| Formula | Case | Theory | Remark | Thermodynamic energy threshold E<sub>thr</sub> at 0 K [eV] |
|---|---|---|---|---|
| gas-phase ion-pair formation e⁻ + HfCl3(OEt) → HfCl2(OEt)⁺ + Cl⁻ + e⁻ | - | CCSD(T)//ωB97X-D3(BJ) | not checked against measurements | 8.81 |
| gas-phase dissociative ionization e⁻ + CoCp(py) → Co(py) + Cp⁺ + 2 e⁻ | py: pyridine | PBE0-D3(BJ)//ωB97X-D3(BJ) | not checked against measurements | 11.77 |
| the gas-phase dissociative ionization e⁻ + Hf(CF3)(NMe2)3 → Hf(CF3)(NMe2)2 + NMe2⁺ (rearranged) + 2 e⁻ | - | r2SCAN-D4//ωB97X-D3(BJ) | not checked against measurements | 10.06 |
| gas-phase dissociative ionization e⁻ + InCl2(iPr-amd) → InCl2 + iPr-amd⁺ (rearranged) + 2 e⁻ | iPr-amd: N,N'-diisopropylacetamidinato | ωB97M-V//ωB97X-D3(BJ) | not checked against measurements | 9.20 |
| gas-phase dissociative ionization e⁻ + MnCp(CO)2(CNMe) → MnCp(CO)2 + CNMe⁺ + 2 e⁻ | CNMe: methyl isocyanide | ωB97M-V//ωB97X-D3(BJ) | the double hybrid and the other functionals disagree; a ground state's spin is unsure | 13.24 |
| gas-phase dissociative electron attachment e⁻ + PH2(hmds) → PH(hmds) + H⁻ | hmds: bis(trimethylsilyl)amido | ωB97M-V//ωB97X-D3(BJ) | not checked against measurements | 2.41 |
| the gas-phase dissociative ionization e⁻ + MoCl5(OSiMe3) → MoCl4(OSiMe3)⁺ + Cl + 2 e⁻ | - | PBE0-D3(BJ)//ωB97X-D3(BJ) | not checked against measurements | 9.75 |
| gas-phase dissociative electron attachment e⁻ + SiCl3(hfac) → SiCl2(hfac)⁻ + Cl | hfac: hexafluoroacetylacetonato | B2GP-PLYP-D3(BJ)//ωB97X-D3(BJ) | not checked against measurements | 0.20 |
| the gas-phase dissociative electron attachment e⁻ + Nb(O)H(OiPr)2 → NbH(OiPr)2 + O⁻ | - | ωB97M-V//ωB97X-D3(BJ) | not checked against measurements | 6.04 |
| gas-phase dissociative electron attachment e⁻ + MgCp2(OH2) → MgCp2⁻ + H2O | - | PBE0-D3(BJ)//ωB97X-D3(BJ) | not checked against measurements | 0.47 |
| the gas-phase dissociative electron attachment e⁻ + GaMe2(hmds) → GaMe2 + hmds⁻ | hmds: bis(trimethylsilyl)amido | r2SCAN-D4//ωB97X-D3(BJ) | not checked against measurements | 1.45 |
| gas-phase dissociative electron attachment e⁻ + HfCl3(hmds) → HfCl2(hmds) + Cl⁻ | hmds: bis(trimethylsilyl)amido | ωB97M-V//ωB97X-D3(BJ) | not checked against measurements | 1.68 |
| gas-phase dissociative ionization e⁻ + InMe2(NEtMe) → InMe(NEtMe) + CH3⁺ + 2 e⁻ | - | CCSD(T)//ωB97X-D3(BJ) | not checked against measurements | 12.54 |
| gas-phase dissociative ionization e⁻ + GaMe(OSiMe3) → Ga(OSiMe3) + CH3⁺ + 2 e⁻ | - | CCSD(T)//ωB97X-D3(BJ) | not checked against measurements | 10.56 |
| the gas-phase dissociative ionization e⁻ + V(NtBu)Cl3 → VCl3 + NtBu⁺ (rearranged) + 2 e⁻ | - | r2SCAN-D4//ωB97X-D3(BJ) | not checked against measurements; the double hybrid and the other functionals disagree | 10.11 |
| gas-phase dissociative electron attachment e⁻ + AsH(NEtMe)2 → As(NEtMe)2⁻ + H | - | PBE0-D3(BJ)//ωB97X-D3(BJ) | not checked against measurements | 1.98 |
| the gas-phase dissociative ionization e⁻ + Mo(CO)5(thf) → Mo(CO)4(thf) + CO⁺ + 2 e⁻ | thf: tetrahydrofuran | PBE0-D3(BJ)//ωB97X-D3(BJ) | not checked against measurements | 15.52 |
| gas-phase dissociative ionization e⁻ + Zr(NHMe)(NMe2)3 → Zr(NMe2)3⁺ + NHMe + 2 e⁻ | - | PBE0-D3(BJ)//ωB97X-D3(BJ) | not checked against measurements | 8.98 |
| gas-phase ion-pair formation e⁻ + SiCl3(NMe2) → SiCl3⁻ + NMe2⁺ (rearranged) + e⁻ | - | r2SCAN-D4//ωB97X-D3(BJ) | not checked against measurements | 7.07 |
| the gas-phase dissociative electron attachment e⁻ + GeMe3(dmp) → GeMe3⁻ + dmp | dmp: 3-dimethylaminopropyl | B2GP-PLYP-D3(BJ)//ωB97X-D3(BJ) | not checked against measurements | 2.17 |
| the gas-phase dissociative electron attachment e⁻ + S(NMe2)2 → S(NMe2)⁻ + NMe2 | - | CCSD(T)//ωB97X-D3(BJ) | not checked against measurements | 0.88 |
| the gas-phase dissociative ionization e⁻ + ScCl2(NMe2) → ScCl(NMe2) + Cl⁺ + 2 e⁻ | - | r2SCAN-D4//ωB97X-D3(BJ) | not checked against measurements | 18.45 |
| gas-phase dissociative ionization e⁻ + CoCp(CO)(OH2) → CoCp(OH2) + CO⁺ + 2 e⁻ | - | r2SCAN-D4//ωB97X-D3(BJ) | not checked against measurements; a ground state's spin is unsure | 15.77 |
| dissociative electron attachment to gas-phase GaCl<sub>2</sub>(NiPr<sub>2</sub>) forming NiPr<sub>2</sub>⁻ and GaCl<sub>2</sub> | - | PBE0-D3(BJ)//ωB97X-D3(BJ) | not checked against measurements | 2.36 |